Computed values

An ordered monolayer of the amine C8H19N (R-NH2 → RNH2*, R = octyl) on uncoated rutile-phase SnO2(110) (grafting density 4.66 molecules/nm², 2 per simulation cell) was studied in r²SCAN+rVV10 on rev-vdW-DF2 geometries (remark: not checked against measurements; sensitive to the slab's thickness; not every molecule is bonded to the surface), where its reaction energy per molecule (from the uncoated surface and the gas, negative if favourable) equals -1.98 eV.
Within optB88-vdW on rev-vdW-DF2 geometries, an ordered monolayer of the sulfonic acid C18H38O3S (R-SO3H → RSO3* + H*, R = octadecyl, H* on a surface anion) on uncoated rutile-phase GeO2(110) (grafting density 2.8 molecules/nm², 1 per simulation cell) (remark: not checked against measurements; sensitive to the slab's thickness) is found to have a reaction energy per molecule (from the uncoated surface and the gas, negative if favourable) of -4.38 eV.
Within r²SCAN+rVV10 on rev-vdW-DF2 geometries, an ordered monolayer of the carboxylic acid C7H5F9O2 (R-COOH → RCOO* + H*, R = 1H,1H,2H,2H-perfluorohexyl, H* on a surface anion) on bare AlN(10-10) surface (grafting density 3.24 molecules/nm², 1 per simulation cell) (remark: not checked against measurements) is found to have a reaction energy per molecule (from the uncoated surface and the gas, negative if favourable) of -5.44 eV.
Within optB88-vdW on rev-vdW-DF2 geometries, an ordered monolayer of the carboxylic acid C13H10O2 (R-COOH → RCOO* + ½ H2, R = biphenyl-4-yl) on clean Cu(100) (grafting density 4.51 molecules/nm², 2 per simulation cell) (remark: not checked against measurements) is found to have a reaction energy per molecule (from the uncoated surface and the gas, negative if favourable) of -1.98 eV.
Within rev-vdW-DF2, an ordered monolayer of the thiol C10H5F17S (R-SH → RS* + ½ H2, R = 1H,1H,2H,2H-perfluorodecyl) on clean Ni(111) (grafting density 2.4 molecules/nm², 1 per simulation cell) (remark: not checked against measurements) is found to have a reaction energy per molecule (from the uncoated surface and the gas, negative if favourable) of -2.39 eV, a reaction energy per area (from the uncoated surface and the gas, negative if favourable) of -5.7 eV/nm² and a work function of the uncoated surface of 5.37 eV.
Within optB88-vdW on rev-vdW-DF2 geometries, an ordered monolayer of the aminosilane C14H16F17NSi (O-H* + R-SiMe2(NMe2) → O-SiMe2R* + HNMe2, R = 1H,1H,2H,2H-perfluorodecyl) on hydroxylated wurtzite ZnO(0001), with 5.6 bridging OH per nm² (grafting density 2.77 molecules/nm², 1 per simulation cell) (remark: not checked against measurements; the polar slab has an unscreened field) is found to have a reaction energy per molecule (from the uncoated surface and the gas, negative if favourable) of -2.08 eV.
An ordered monolayer of the alkyne C12H5F17 (R-C≡CH → RCC* + ½ H2, R = 1H,1H,2H,2H-perfluorodecyl) on bare Al(111) (2.9 molecules per nm², 1 per cell) was studied in r²SCAN+rVV10 on rev-vdW-DF2 geometries (remark: not checked against measurements; a thicker slab binds a little more weakly), where its reaction energy per molecule (from the uncoated surface and the gas, negative if favourable) equals -1.26 eV.
Within r²SCAN+rVV10 on rev-vdW-DF2 geometries, an ordered monolayer of the sulfonic acid C4H10O3S (R-SO3H → RSO3* + ½ H2, R = butyl) on clean Pt(111) (grafting density 5 molecules/nm², 1 per simulation cell) (remark: not checked against measurements; includes a rearrangement of the surface) is found to have a reaction energy per molecule (from the uncoated surface and the gas, negative if favourable) of -0.94 eV.
Within rev-vdW-DF2, an ordered monolayer of the amine C6H7N (R-NH2 → RNH2*, R = phenyl) on adsorbate-free β-phase Ga2O3(010) (grafting density 2.91 molecules/nm², 2 per simulation cell) (remark: not checked against measurements; the uncoated surface has a lower, rebuilt form) is found to have a reaction energy per molecule (from the uncoated surface and the gas, negative if favourable) of -1.77 eV and a reaction energy per area (from the uncoated surface and the gas, negative if favourable) of -5.2 eV/nm².
Within BEEF-vdW on rev-vdW-DF2 geometries, an ordered monolayer of the alcohol C10H5F17O (R-OH → RO* + ½ H2, R = 1H,1H,2H,2H-perfluorodecyl) on clean Ir(111) (grafting density 3.14 molecules/nm², 2 per simulation cell) (remark: not checked against measurements; a thicker slab probably binds a little more strongly) is found to have a reaction energy per molecule (from the uncoated surface and the gas, negative if favourable) of -0.55 eV.
Within BEEF-vdW on rev-vdW-DF2 geometries, an ordered monolayer of the alkyne C6H10 (R-C≡CH → RCC* + ½ H2, R = butyl) on bare RuAl(110) surface (grafting density 5.32 molecules/nm², 2 per simulation cell) (remark: not checked against measurements; r2SCAN+rVV10's magnetism here may be an artefact) is found to have a reaction energy per molecule (from the uncoated surface and the gas, negative if favourable) of -1.85 eV and a work function of the uncoated surface of 4.91 eV.
Within r²SCAN+rVV10 on rev-vdW-DF2 geometries, an ordered monolayer of the alcohol C4H10O (R-OH → RO* + H*, R = butyl, H* on a surface anion) on bare MgO(100) surface (grafting density 4.55 molecules/nm², 2 per simulation cell) (remark: not checked against measurements; protons moved, so the layer isn't quite the equation's product) is found to have a reaction energy per molecule (from the uncoated surface and the gas, negative if favourable) of -1.13 eV.
Within rev-vdW-DF2, an ordered monolayer of the thiol C10H5F17S (R-SH → RS* + ½ H2, R = 1H,1H,2H,2H-perfluorodecyl) on clean Ta-terminated θ-TaN(0001) (grafting density 2.69 molecules/nm², 1 per simulation cell) (remark: not checked against measurements; the uncoated surface has a lower, rebuilt form) is found to have a reaction energy per molecule (from the uncoated surface and the gas, negative if favourable) of -3.61 eV and a reaction energy per area (from the uncoated surface and the gas, negative if favourable) of -9.7 eV/nm².
Within BEEF-vdW on rev-vdW-DF2 geometries, an ordered monolayer of the carboxylic acid C7H5F9O2 (R-COOH → RCOO* + ½ H2, R = 1H,1H,2H,2H-perfluorohexyl) on clean Au(111) (grafting density 3.43 molecules/nm², 1 per simulation cell) (remark: not checked against measurements; without the herringbone reconstruction) is found to have a reaction energy per molecule (from the uncoated surface and the gas, negative if favourable) of 0.04 eV and a work function of the uncoated surface of 5.37 eV.
Within r²SCAN+rVV10 on rev-vdW-DF2 geometries, an ordered monolayer of the alkyne C12H5F17 (R-C≡CH → RCC* + ½ H2, R = 1H,1H,2H,2H-perfluorodecyl) on bare TiN(100) surface (grafting density 3.2 molecules/nm², 2 per simulation cell) (remark: not checked against measurements) is found to have a reaction energy per molecule (from the uncoated surface and the gas, negative if favourable) of -1.29 eV and a work function of the uncoated surface of 2.79 eV.